Within r2SCAN, tetragonal CdIn<sub>2</sub>SiAs<sub>4</sub> (I-4, No. 82) is found to have a crystal density of 5.31 g/cc, a formation energy ΔE<sub>cp</sub> relative to the most competing phases of 22 meV per atom and an atomization energy per atom of 3.03 eV atom⁻¹. tetragonal Sr<sub>2</sub>CaTi<sub>3</sub>O<sub>9</sub> (P4/mmm, No. 123) was studied in r2SCAN, where its crystal density equals 4.74 g/cc, its formation energy ΔE<sub>cp</sub> relative to the most competing phases equals 23 meV per atom and its atomization energy per atom equals 6.44 eV atom⁻¹. CrNi3Sb4 (P-3m1) was studied in r2SCAN, where its crystal density equals 8.19 g/cc, its formation energy ΔE<sub>cp</sub> relative to the most competing phases equals 21 meV per atom, its atomization energy per atom equals 3.66 eV atom⁻¹ and its DOS at E<sub>F</sub> equals 0.45 per eV per atom. Within r2SCAN, AlHfN2 (P4/mmm) is found to have a crystal density of 9.27 g/cc, a formation energy ΔE<sub>cp</sub> relative to the most competing phases of 474 meV per atom, an atomization energy per atom of 6.18 eV atom⁻¹ and a DOS at E<sub>F</sub> of 0.20 per eV per atom. Within r2SCAN, cubic TiCoRuGa (F-43m, No. 216) is found to have a crystal density of 8.88 g/cc, a formation energy ΔE<sub>cp</sub> relative to the most competing phases of -4 meV per atom, an atomization energy per atom of 5.24 eV atom⁻¹ and a DOS at E<sub>F</sub> of 0.06 per eV per atom. CsCl-type ScPt was studied in r2SCAN, where its crystal density equals 11.25 g/cc, its formation energy ΔE<sub>cp</sub> relative to the most competing phases equals 15 meV per atom, its atomization energy per atom equals 6.16 eV atom⁻¹ and its DOS at E<sub>F</sub> equals 0.54 per eV per atom. monoclinic Ti<sub>5</sub>NbO<sub>12</sub> (C2/m, No. 12) was studied in r2SCAN, where its crystal density equals 4.53 g/cc, its formation energy ΔE<sub>cp</sub> relative to the most competing phases equals 12 meV per atom, its atomization energy per atom equals 6.78 eV atom⁻¹ and its DOS at E<sub>F</sub> equals 0.37 per eV per atom. Within r2SCAN, BaZnPF (P4/nmm) is found to have a crystal density of 5.15 g/cc, a formation energy ΔE<sub>cp</sub> relative to the most competing phases of -14 meV per atom and an atomization energy per atom of 4.05 eV atom⁻¹. In the lab, SnO2 (P42/mnm) shows a density of 6.9 g/cm³ (cassiterite, specific gravity) and a cohesive energy of 4.7372 eV per atom (tetragonal, 0 K). Within r2SCAN, cassiterite (stannic oxide) is found to have a crystal density of 6.89 g/cc, a formation energy ΔE<sub>cp</sub> relative to the most competing phases of -510 meV per atom and an atomization energy per atom of 4.81 eV atom⁻¹. Within r2SCAN, monoclinic Nb<sub>2</sub>Se<sub>2</sub>S (P2<sub>1</sub>/m, No. 11) is found to have a crystal density of 6.24 g/cc, a formation energy ΔE<sub>cp</sub> relative to the most competing phases of 50 meV per atom, an atomization energy per atom of 5.27 eV atom⁻¹ and a DOS at E<sub>F</sub> of 0.46 per eV per atom. Measurements on NaH (Fm-3m) find a density of 1.36 g/cm³ (298 K) and a cohesive energy of 91.8 kcal/mol (298 K). cubic sodium hydride (Fm-3m, No. 225) was studied in r2SCAN, where its crystal density equals 1.45 g/cc, its formation energy ΔE<sub>cp</sub> relative to the most competing phases equals -288 meV per atom and its atomization energy per atom equals 1.99 eV atom⁻¹. Within r2SCAN, Ag3Ni3TeO8 (C2/m) is found to have a crystal density of 6.95 g/cc, a formation energy ΔE<sub>cp</sub> relative to the most competing phases of 66 meV per atom, an atomization energy per atom of 3.99 eV atom⁻¹ and a DOS at E<sub>F</sub> of 0.05 per eV per atom. cubic CoAl<sub>2</sub> (Fd-3m, No. 227) was studied in r2SCAN, where its crystal density equals 4.79 g/cc, its formation energy ΔE<sub>cp</sub> relative to the most competing phases equals 45 meV per atom, its atomization energy per atom equals 4.36 eV atom⁻¹ and its DOS at E<sub>F</sub> equals 0.50 per eV per atom. Within PBEsol, cubic Ni<sub>2</sub>ZnGe (Fm-3m, No. 225) is found to have a crystal density of 9.05 g/cc, a formation energy ΔE<sub>cp</sub> relative to the most competing phases of 43 meV per atom and a DOS at E<sub>F</sub> of 0.47 per eV per atom. Within r2SCAN, cubic Hf<sub>4</sub>CoAg (F-43m, No. 216) is found to have a crystal density of 12.68 g/cc, a formation energy ΔE<sub>cp</sub> relative to the most competing phases of 65 meV per atom, an atomization energy per atom of 5.63 eV atom⁻¹ and a DOS at E<sub>F</sub> of 0.79 per eV per atom. Mn5FeIr6 (Cmmm) was studied in r2SCAN, where its crystal density equals 15.19 g/cc, its formation energy ΔE<sub>cp</sub> relative to the most competing phases equals 20 meV per atom, its atomization energy per atom equals 5.70 eV atom⁻¹ and its DOS at E<sub>F</sub> equals 0.57 per eV per atom. Experimentally, Cu2MgSiS4 (Pmn21) has a density of 3.392 g/cm³ (orthorhombic, from X-ray cell). Within r2SCAN, Cu2MgSiS4 (Pmn21) is found to have a crystal density of 3.44 g/cc, a formation energy ΔE<sub>cp</sub> relative to the most competing phases of 1 meV per atom and an atomization energy per atom of 4.09 eV atom⁻¹. ReCoBe (Imma) was studied in r2SCAN, where its crystal density equals 13.31 g/cc, its formation energy ΔE<sub>cp</sub> relative to the most competing phases equals 43 meV per atom, its atomization energy per atom equals 5.56 eV atom⁻¹ and its DOS at E<sub>F</sub> equals 0.70 per eV per atom. Within r2SCAN, tetragonal CuZn<sub>2</sub>AlTe<sub>4</sub> (I-42m, No. 121) is found to have a crystal density of 5.43 g/cc, a formation energy ΔE<sub>cp</sub> relative to the most competing phases of 0 meV per atom and an atomization energy per atom of 2.94 eV atom⁻¹. orthorhombic ZnAlPS (Pmm2, No. 25) was studied in r2SCAN, where its crystal density equals 3.22 g/cc and its atomization energy per atom equals 3.69 eV atom⁻¹. cubic PdInSb (F-43m, No. 216) was studied in r²SCAN+rVV10, where its crystal density equals 8.52 g/cc, its formation energy ΔE<sub>cp</sub> relative to the most competing phases equals 38 meV per atom, its atomization energy per atom equals 3.69 eV atom⁻¹ and its DOS at E<sub>F</sub> equals 0.31 per eV per atom. Within r2SCAN, tetragonal Li<sub>2</sub>MgSnS<sub>4</sub> (I-4, No. 82) is found to have a crystal density of 2.66 g/cc, a formation energy ΔE<sub>cp</sub> relative to the most competing phases of -10 meV per atom and an atomization energy per atom of 3.71 eV atom⁻¹. Within PBEsol, Y6Ga2N (Fm-3m) is found to have a crystal density of 5.48 g/cc, a formation energy ΔE<sub>cp</sub> relative to the most competing phases of 87 meV per atom and a DOS at E<sub>F</sub> of 0.52 per eV per atom. monoclinic CdBe<sub>2</sub>Se<sub>3</sub> (Cc, No. 9) was studied in r²SCAN+rVV10, where its crystal density equals 5.03 g/cc and its atomization energy per atom equals 3.70 eV atom⁻¹.